r2SCAN+rVV10 with HSE06 band edges predicts that a B atom occupying a C lattice site in C22H14 (pentacene) (P2_1) (2a site at (0.18, 0.66, 0.23)) has an E(−1/0) - E_VBM of 1.12 eV and an E_CBM - E(−1/0) of 1.84 eV. r2SCAN with HSE06 band edges predicts that a Ti atom occupying an Y lattice site in YAG garnet has an E(0/+1) - E_VBM of 3.26 eV, an E_CBM - E(0/+1) of 2.99 eV, an E(−1/0) - E_VBM of 5.02 eV and an E_CBM - E(−1/0) of 1.24 eV.